Simulation summary

1. La2AuGe (P21/m): DFT-r2SCAN total spin moment M_spin with spin–orbit coupling (SOC) 0.54 μB per formula unit
2. monoclinic intermetallic La3AgGa3 (C2/m): DFT-r2SCAN Drude plasma energy ħΩ_p 1.89 eV, square root of the mean-square Fermi velocity 2.66 ×10⁵ m/s, ρλ 39.9 ×10⁻¹⁶ Ω m², ħω_p,min 1.39 eV, ħω_p (max) 2.18 eV, resistivity–mean free path product along the best axis 30.2 ×10⁻¹⁶ Ω m²